Calculated properties

Task: estimate the TASK result for interstitial O near the interface of orthorhombic Hf0.5Zr0.5O2(100) on amorphous SiO2 (1.2 Å into the amorphous SiO2 from interface 1, bonded to 1 O + 1 Si at charge +2, bonded to 1 Hf + 1 Si at charge -2) (remark: one site in one model; one charge is only metastable; includes a wider rearrangement of the stack; the defect moves or rebonds away from this site; its depth differs with its charge; the same calculation in HSE06 missed its lab check).
Answer: thermodynamic transition level (+2/+1) with respect to the valence band maximum of orthorhombic Hf0.5Zr0.5O2 -0.76 eV